DFT results

AlIn$_3$P$_3$Sb (Pm), -2.4% uniaxial strain along [100] | DFT-LDA | volume 25.3 Å^3/atom
KRb3In4Pb2Sn2 (I4mm) | MACE-MPA-0 (machine-learned potential) | formation energy -0.21 eV per atom
BaNi$_2$O$_7$Ti$_2$ (I4/mmm) | r2SCAN meta-GGA (remark: not the ground state) | calculated VBM–CBM gap 0.76 eV
As$_3$Ba$_3$In$_2$P (C2) | DD-r2SCANH | calculated VBM–CBM gap 1.74 eV
AgCu$_3$InMg (R3m) | r2SCAN meta-GGA | formation energy -0.06 eV per atom
A15 V3Ir (Pm-3n), +3.6% biaxial strain in the (111) plane | r2SCAN meta-GGA | electronic density of states near the Fermi level (within about 0.2 eV) 0.593 states/eV per atom | energy difference ΔE with respect to the unstrained lattice 42.31 meV atom⁻¹ | average in-plane stress (σ$_{xx}$ + σ$_{yy}$)/2 (tensile > 0) 13.27 GPa
AgHfNb (P4/nmm) | DFT (PBEsol) | room-temperature resistivity 23.3 μΩ cm
BaCdOSe (P6$_3$mc) | rMS-RPBEl | volume 26.4 Å^3/atom